Computed values

Compound & Symmetry & Case & Method & Remark & Result & expt. \\
\hline
cubic SrRuO₃ & - & - & GGA-PBEsol & doubtful & magnetic moment 0.28 μB/atom & SrRuO3 (orthorhombic): saturation moment per atom 0.28 μB (low temperature) \\
YReFe₂Si₂ & Cmmm & - & DFT-LDA & - & magnetic moment 0.43 μB/atom & - \\
MgZn₂O₃ & Cm & ε_biax = +2.4% in the (100) plane & r²SCAN & - & V/N 12.1 Å³/atom & - \\
AlF₃ & Pm-3m & - & GW (G0W0 from PBE) & - & theoretical VBM–CBM gap 12.48 eV & AlF3 (R-3c): band gap 11.0 eV (approximate value) \\
hexagonal Mg2Ni & P6222 & +2.4% biaxial strain in the (11-20) plane, other dimensions held & GGA-PBE & - & density of states within about 0.4 eV of the Fermi energy 0.542 states/eV per atom; strain energy E_s 8.996 meV/atom; direction-averaged in-plane stress σ_ip (positive for tension) 3.350 GPa & - \\
VO₂ & I4₁/amd & - & GGA-PBEsol & - & E_form -2.42 eV per atom & V2O4 (P21/c): formation enthalpy -342 kcal/mol (298 K) \\
TaWS₄ & - & atomically thin sheet, constrained to the TaWSe₄ lattice & GGA-PBE & - & mean NN distance 2.465 Å; separation of the outermost nuclei along the surface normal 3.051 Å; ⟨d⟩ from the S site to its 3 NNs 2.481 Å & - \\
TlO4Cl & F-43m & +1.5% biaxial strain in the (001) plane & GGA-PBE & - & CBM effective mass 0.81 m0 & - \\
Li₂I₃ & R-3c & at 8 gigapascals & GGA-PBE & - & lattice parameter along the a axis 6.355 Å; lattice parameter c 20.30 Å; crystallographic density D_x 5.536 g/cm³; mean NN distance 2.724 Å; ⟨d⟩ from the Li site to its 7 NNs 2.802 Å & - \\
ZnAl2Se4 & I-4 & -1% uniaxial strain along [001] & r²SCAN & without LO-TO splitting & highest Γ-point phonon frequency 376 cm^-1 & - \\
alumotantite (AlTaO₄) & - & ε_biax = -2% in the (100) plane & HSE06@PBE & - & theoretical smallest direct gap 5.476 eV & - \\
AlBN2 & Cm & +0.5% biaxial strain in the (001) plane & GGA-PBE & - & V/N 8.9 Å³/atom & - \\
VW₂MoS₈ & P-6m2 & - & PBE+D3(BJ) & - & theoretical VBM–CBM gap 0.00 eV & - \\
PtNi₄Zn₅ & C2/m & +3% strain applied along the [100] axis & GGA-PBE & doubtful: it includes the strain energy of another functional's geometry & strain energy E_s -0.381 meV/atom & - \\
ScSbSe₂Te & - & atomically thin sheet, +2% in-plane biaxial strain & GGA-PBEsol & - & strain energy E_s 5.956 meV/atom; mean in-plane 2D stress (positive = tensile) 1.647 N/m & - \\
Hf₃ZrSe₈ & P-42m & - & RPBE & doubtful & harmonic mean of the directional hole effective masses 0.806 m0 & - \\
Cd₂Cr₂MnO₈ & Cm & - & r²SCAN & - & maximum site-projected spin moment 4.410 Bohr magnetons & - \\
Al₇P₃As₂Sb₂ & R3m & ε_biax = -4.5% in the (0001) plane & GFN1-xTB (tight binding) & - & strain energy E_s 42.96 meV/atom; direction-averaged in-plane stress σ_ip (positive for tension) -7.307 GPa & - \\
NbTi3O8 & C2/m & +1.2% biaxial strain in the (001) plane & GGA-PBEsol & doubtful & density of states within about 0.4 eV of the Fermi energy 0.361 states/eV per atom & - \\
SnGeTe₄ & Cmmm & - & PBE+D3(BJ) & - & density of states within about 0.2 eV of the Fermi energy 0.889 states/eV per atom & - \\
IrNiSi₂ & Pmm2 & ε_biax = +2% in the (001) plane & PET-OMAD-S (machine-learned potential) & - & strain energy E_s 10.07 meV/atom; direction-averaged in-plane stress σ_ip (positive for tension) 6.325 GPa & - \\
Mg₂MnSe₃ & C2/m & - & GGA-PBEsol & - & CBM effective mass 0.38 m0 & - \\
AuCu3-type ScIn₃ & - & - & GGA-PBEsol & - & density of states within about 0.2 eV of the Fermi energy 0.516 states/eV per atom; polycrystalline shear modulus in the Voigt-Reuss-Hill approximation 26.98 GPa; aggregate Young's modulus Y (VRH) 71.17 GPa; single-crystal elastic constant C11 103.1 GPa; single-crystal elastic constant C12 46.82 GPa; single-crystal elastic constant C44 26.24 GPa & - \\
Mo₂SeTe₃ & P-6m2 & ε_biax = -3% in the (0001) plane & rev-vdW-DF2 & - & lattice parameter along the a axis 3.371 Å; lattice parameter c 28.04 Å; crystallographic density D_x 7.866 g/cm³; mean NN distance 2.654 Å; minimum first-shell coordination distance d_min of Mo 2.546 Å; distance from molybdenum to the furthest atom in its first coordination sphere 2.714 Å & - \\